Simulation summary

With PBE+U, we obtain for IrGd₂MgO₆ in P2₁/c, no. 14 a largest local magnetic moment (spin contribution) of 6.840 μ_B.
With PBE, we obtain for Tl₄AuNiLa in Pnma, no. 62 a largest local magnetic moment (spin contribution) of 0.000 μ_B.
Calculations on PdMn₃N antiperovskite (moments aligned ferromagnetically) with HSE06 yield a largest local magnetic moment (spin contribution) of 3.918 μ_B.
With r²SCAN+rVV10, we obtain for HCrO₂ in Cmcm, no. 63 a largest local magnetic moment (spin contribution) of 2.902 μ_B.